DFT results

Crystal; Symmetry; Functional; Remark; Highest zone-center phonon frequency [cm⁻¹]
MgTi2C; R-3m; DFT-PBEsol; without LO-TO splitting; 655